First-principles data

formula & space group & method & remark & net magnetic moment [μB per atom] \\
\hline
HTT La$_{2}$NiO$_{4}$ & - & r2SCAN+U+rVV10 & - & 0.00 \\
elpasolite Cs$_{2}$LiLaBr$_{6}$ & - & r2SCAN & - & 0.00 \\
scheelite-type ErVO$_{4}$ & - & PBE & 4f moments left out & 0.00 \\
BeSO$_{4}$ & P3$_{1}$21 & r2SCAN & - & 0.00 \\
Rb4OIBr & #107 & r2SCAN+rVV10 & - & 0.00 \\
CaPd$_{2}$As$_{2}$ & I4/mmm & r2SCAN & - & 0.00 \\
AlPO4 & P2/c & r2SCAN & - & 0.00 \\
RbSbSiO5 & Immm & r2SCAN & - & 0.00 \\
Li2WO4 & Fd-3m & r2SCANh & - & 0.00 \\
Mg3Au2In4 & I4/mmm & PBE & - & 0.00 \\
LuHS2 & Cmc21 & r2SCAN+rVV10 & - & 0.00 \\
Hf$_{3}$Zr$_{2}$MnSb$_{3}$ & P6$_{3}$/mcm & r2SCAN+rVV10 & - & 0.17 \\
DyNiC$_{2}$ & Amm2 & PBE & 4f moments left out & 0.00 \\
Ti$_{2}$HgB$_{2}$F$_{2}$ & P-3m1 & r2SCAN+rVV10 & - & 0.00 \\
SiO$_{2}$N & Cmc2$_{1}$ & r2SCAN & - & 0.00 \\
BaCrRuH$_{7}$ & P4$_{2}$/mmc & r2SCAN & - & 0.30 \\
LuO(OH) & Pca2$_{1}$ & HSE06 & - & 0.00 \\
AlAcSnBr$_{8}$ & I-4 & optB86b-vdW & - & 0.00 \\
Ba$_{2}$CaReO$_{6}$ & Fm-3m & r2SCAN & - & 0.10 \\
LaCrOS2 & Pnma & PBE & - & 0.60 \\
RbBaTa$_{2}$S$_{6}$ & P-3m1 & r2SCAN & - & 0.00 \\
LuBiV$_{2}$O$_{8}$ & I-4m2 & r2SCAN+rVV10 & - & 0.00 \\
LuCoAl$_{2}$ & Cmcm & r2SCAN & - & 0.00 \\
TlIF6 & P1 & r2SCAN & - & 0.00 \\